First-principles data

r2SCAN+rVV10 run on I adsorbed on clean Si(100)-p(2×2) with tilted dimers, 8.5 atoms/nm², lateral cell area of 1.18 nm² (remark: a rebuilt layer, which a real surface needn't reach; from a provisional projection) finished: mean ICOHP of the intact back bonds to Si before the modification (lifted surface Si bonded to 3 I of the added atoms) = -5.84 eV, mean ICOHP of the intact back bonds to Si after the modification (lifted surface Si bonded to 3 I of the added atoms) = -5.15 eV